Computed values

Calculations on Zn6GeO8 in Fm-3m, #225 with MVS yield a hole conductivity effective mass (directional harmonic mean) of 0.853 mₑ.
Calculations on RbZn2BO3Cl2 in R32 with r²SCAN yield a hole conductivity effective mass (directional harmonic mean) of 1.989 mₑ.
With DFT-LDA, we obtain for BaAsO3 in R3m (remark: doubtful) a hole conductivity effective mass (directional harmonic mean) of 2.253 mₑ.
In experiments on Sb2Te3 (R-3m), the hole mass is 0.34 m_e (300 K). Calculations on Sb2Te3 in Fdd2 with GGA-PBEsol (remark: doubtful: the gap is so narrow that the bands may be inverted) yield a hole conductivity effective mass (directional harmonic mean) of 0.138 mₑ.